First-principles data

| Formula | Space group | Functional | Phonon-limited resistivity at 300 K along the best direction in r2SCAN [μΩ cm] | Ratio of the highest to the lowest resistivity by direction in r2SCAN | Phonon-limited resistivity at 77 K by Ziman's formula in r2SCAN [μΩ cm] | Rise of the phonon-limited resistivity with temperature at 300 K in r2SCAN [% per K] | Drude lifetime of the electrons at 300 K in r2SCAN [fs] | Plasma energy in r2SCAN [eV] |
|---|---|---|---|---|---|---|---|---|
| LiAuSb | F-43m | r²SCAN | 12.47 | 1.00 | 2.35 | 0.354 | 9.7 | 6.37 |